First-principles data

## Cd7HgSe7Te [Cm, #8], neutral Se vacancy (VSe) (site 5 of 7), 32-atom cell, from the pure elements
DFT-r2SCAN results
ΔEf: 3.06 eV